Computed values

Within BEEF-vdW, NaAuSe (space group Cmcm) is found to have an incompressibility of 19 GPa.